Task: estimate the r2SCAN (CP2K, relaxed, arrangements: 3, force limit: 0.03) result for Si hopping along Si⁴⁺-O-Si⁴⁺ in amorphous SiO2 with an oxygen vacancy (across 27: Si-O-Si 132°) at -5.0% strain.
Answer: defect formation energy E_form, taking the atom in crystalline silicon as the reference 2.68 eV and energy after the jump minus energy before -0.370 eV